DFT results

* non-polar orthorhombic (Pbcn) HfO2 with Sr on 6.25% of the cation sites and compensating vacancies on 3.12% of the O sites, with the dopants filling adjacent cation planes in turn, normal to the polar phase's b axis, Hf$_{30}$Sr$_{2}$O$_{62}$ supercell, cell shape and volume relaxed to zero stress: r2SCAN+rVV10 crystal volume per cation-sublattice site 36.53 Å^3
* wurtzite Al0.75Sc0.25N with Lu on 2.08% of the cation sites, stress-free, one quasi-random Al35Sc12LuN48 cell, uniform polarization reversal through the layered hexagonal structure: r2SCAN+rVV10 saddle-point volume per cation site 21.61 Å^3, axial ratio c/a at the transition state 1.291, calculated VBM–CBM gap (at the transition state) 2.3 eV
* polar o-ZrO$_{2}$ with 6.25% of the cations replaced by Si, polar-phase (111) in-plane lattice, ε$_{∥}$ = 0%, this phase in its lowest-energy epitaxial orientation, single quasirandom Zr$_{30}$Si$_{2}$O$_{64}$ supercell: r2SCAN+rVV10 crystal volume per cation-sublattice site 33.78 Å^3, σ$_{in}$-plane, mean (+ tensile, − compressive) -0.9 GPa
* polar orthorhombic (Pca21) Hf0.5Zr0.5O2 with Ce on 12.5% of the cation sites, (001) film at -2% biaxial strain, one quasi-random Hf14Zr14Ce4O64 cell: r2SCAN+rVV10 crystal volume per cation-sublattice site 33.61 Å^3, mean anion polar displacement (fluorite reference) 0.277 Å, σ$_{in}$-plane, mean (+ tensile, − compressive) -9.3 GPa
* tetragonal (P42/nmc) ZrO2 with Ga on 6.25% of the cation sites and compensating vacancies on 1.56% of the O sites, clamped to the polar phase's (111) plane at -1% biaxial strain, in its own lowest orientation, one quasi-random Zr30Ga2O63 cell: r2SCAN+rVV10 crystal volume per cation-sublattice site 33.36 Å^3, σ$_{in}$-plane, mean (+ tensile, − compressive) -0.5 GPa
* Mg-substituted ZnO in the rocksalt structure (Mg cation-site fraction 41.7%), zero external stress, random alloy modelled by one Zn$_{28}$Mg$_{20}$O$_{48}$ SQS: r2SCAN+rVV10 crystal volume per cation-sublattice site 18.93 Å^3
* polar orthorhombic (Pca21) HfO2 with Sn on 6.25% of the cation sites and uncompensated vacancies on 1.56% of the O sites, stress-free, one quasi-random Hf30Sn2O63 cell, uniform polarization reversal through the tetragonal structure: r2SCAN+rVV10 (remark: the tetragonal structure is distorted) saddle-point volume per cation site 33.40 Å^3, calculated VBM–CBM gap (at the transition state) 3.4 eV
* Pca2₁ ZrO$_{2}$ with 12.5% Dy on cation sites, compensated by vacancies on 3.12% of O sites, zero external stress, random alloy modelled by one Zr$_{28}$Dy$_{4}$O$_{62}$ SQS: r2SCAN+rVV10 (remark: a more distorted form of the stress-free polar phase is lower) crystal volume per cation-sublattice site 34.78 Å^3, mean anion polar displacement (fluorite reference) 0.244 Å
* polar o-ZrO$_{2}$ with 6.25% of the cations replaced by Ti, zero external stress, random alloy modelled by one Zr$_{30}$Ti$_{2}$O$_{64}$ SQS: r2SCAN+rVV10 crystal volume per cation-sublattice site 33.62 Å^3, mean anion polar displacement (fluorite reference) 0.280 Å
* ferroelectric orthorhombic phase of HfO$_{2}$ with 12.5% Ce on cation sites, the dopants filling neighbouring cation layers perpendicular to [100] one after another, uniform P → −P switching, O through the cation planes via Pbcm, unstressed Hf$_{28}$Ce$_{4}$O$_{64}$ cell: r2SCAN+rVV10 saddle-point volume per cation site 33.33 Å^3, calculated VBM–CBM gap (at the transition state) 2.2 eV
* polar o-Hf$_{0.5}$Zr$_{0.5}$O$_{2}$ with 6.25% of the cations replaced by Ce, (001) film, ε$_{xx}$ = ε$_{yy}$ = +1%, single SQS cell (Hf$_{15}$Zr$_{15}$Ce$_{2}$O$_{64}$), lowest unconstrained switching pathway found, 32 f.u. switched: r2SCAN+rVV10 saddle-point volume per cation site 34.80 Å^3, calculated VBM–CBM gap (at the transition state) 2.2 eV
* Hf$_{0.5}$Zr$_{0.5}$O$_{2}$:Al,Ta (6.25 and 6.25 cat%, respectively) in the monoclinic P21/c phase, polar-phase (001) in-plane lattice, ε$_{∥}$ = +2%, this phase in its lowest-energy epitaxial orientation, single quasirandom Hf$_{14}$Zr$_{14}$Al$_{2}$Ta$_{2}$O$_{64}$ supercell: r2SCAN+rVV10 crystal volume per cation-sublattice site 34.34 Å^3, σ$_{in}$-plane, mean (+ tensile, − compressive) 0.8 GPa
* wurtzite Al0.75Sc0.25N with Ca on 2.08% of the cation sites and Hf on 2.08% of the cation sites, stress-free, one quasi-random Al34Sc12HfCaN48 cell: r2SCAN+rVV10 crystal volume per cation-sublattice site 22.86 Å^3, c/a lattice parameter ratio 1.548, mean u parameter 0.3918
* Sc/Ta co-substituted Pca2₁ HfO$_{2}$ (Sc on 12.5% of cation sites, Ta on 12.5% of cation sites), mechanically free, single SQS configuration Hf$_{24}$Sc$_{4}$Ta$_{4}$O$_{64}$, uniform polarization flip, spacer layers turn polar and polar layers turn into spacers: r2SCAN+rVV10 saddle-point volume per cation site 34.60 Å^3, calculated VBM–CBM gap (at the transition state) 4.5 eV
* Pca2₁ ZrO$_{2}$ with 3.12% Ba on cation sites, compensated by vacancies on 1.56% of O sites, (111) epitaxial film, biaxial strain of +1%, alloy modelled by one Zr$_{31}$BaO$_{63}$ SQS, spatially uniform switching where the spacer layers turn polar and the polar layers turn into spacers: r2SCAN+rVV10 saddle-point volume per cation site 34.56 Å^3, calculated VBM–CBM gap (at the transition state) 4.3 eV
* tetragonal (P42/nmc) ZrO2 with Y on 12.5% of the cation sites and compensating vacancies on 3.12% of the O sites, with the dopants filling adjacent cation planes in turn, normal to the polar phase's a axis, Zr$_{28}$Y$_{4}$O$_{62}$ supercell, cell shape and volume relaxed to zero stress: r2SCAN+rVV10 crystal volume per cation-sublattice site 33.99 Å^3